DFT results

[r²SCAN] Dy on BP(001): interface energy = -1.16 J/m²
[r2SCAN+rVV10] ZnSiN2 (100) (Pna21) on a GaS (0001) (P63/mmc) substrate: work of separation = 0.390 J/m², shortest distance across = 3.10 Å, interface dipole = 0.268 eV
[r2SCAN+rVV10 with HSE06 band edges] Ta2Se3 (10-1) (P21/m)/Rb2Te (110) (Fm-3m) (remark: this method failed a lab check: a barrier's change between two metals on one substrate): electron barrier = 1.53 eV, hole barrier = 0.988 eV
[r2SCAN+rVV10 with HSE06 band edges] Xe (110) (Fm-3m) on an AgAlTe2 (110) (I-42d) substrate: valence offset (film less substrate) = -2.65 eV, conduction offset (film less substrate) = 2.36 eV
[r2SCAN+rVV10] Nb5Si3 (110) (I4/mcm) on a GeTe (110) (Fm-3m) substrate: shortest distance across = 2.40 Å, interface dipole = -0.523 eV
[r2SCAN+rVV10] K (110) (Im-3m) on a NbIr3 (110) (Pm-3m) substrate: work of separation = 1.31 J/m², shortest distance across = 3.19 Å, contact potential = -2.24 eV
[r2SCAN+rVV10] 2L-SiP2S6 (remark: this method failed a lab check: work of separation): work of separation = 0.266 J/m²
[r²SCAN] Sr(BF4)2 (space group P-4n2, tetragonal): bulk modulus = 13 GPa
[r²SCAN] Ta4Ni3B2 (space group P-62m, hexagonal), (10-11) surface plane: surface energy = 1.9 J/m²
[HSE06] Mg4HgAl2Te8 (space group I-4m2, tetragonal): calculated band gap = 1.8 eV
[r2SCAN+rVV10 with HSE06 band edges] GaAs (110) (F-43m) on a RbLaO2 (10-14) (R-3m) substrate: valence offset (film less substrate) = 1.41 eV, conduction offset (film less substrate) = -2.03 eV
[r2SCAN+rVV10] Fm-3m Al(100) on P-3m1 Mg3Sb2(0001), fit 2 (remark: this method failed a lab check: work of separation): work of separation = 0.904 J/m²
[r2SCAN+rVV10 with HSE06 band edges] PtSe2 (0001) (P-3m1)/KH (110) (Fm-3m) (remark: this method failed a lab check: a barrier's change between two metals on one substrate): electron barrier = 3.66 eV, hole barrier = 0.842 eV
[r2SCAN+rVV10] LiBr (100) (Fm-3m) on a TlInS2 (0001) (P63/mmc) substrate: work of separation = 0.179 J/m², shortest distance across = 3.13 Å, interface dipole = -0.171 eV
[r2SCAN+rVV10] Fm-3m Al(111) on Fm-3m K2SnCl6(110), fit 3 (remark: this method failed a lab check: work of separation): work of separation = 0.670 J/m²
[r2SCAN+rVV10] Fm-3m KF(100) on I4/mmm CaO2(001): work of separation = 0.376 J/m², shortest distance across = 2.28 Å, interface dipole = -0.486 eV